## Ni4Li3SbO8 [C2/m, No. 12]
r2SCAN+U results
largest atomic moment: 1.68 μB
magnetisation: 0.31 T
lead of parallel spins over the best other order: -49 meV per magnetic atom

## NbCoF6 [P-1, No. 2]
r2SCAN+U results
volume: 14 Å³/atom

## ordered Cs0.5Rb0.5NbO3 [P-1, No. 2]
r²SCAN results
shear modulus: 15 GPa
Young's modulus: 39 GPa

## ZrBiRbS4 [P2/m, No. 10]
r2SCAN+rVV10 results
magnetic moment: 0.0 μB/atom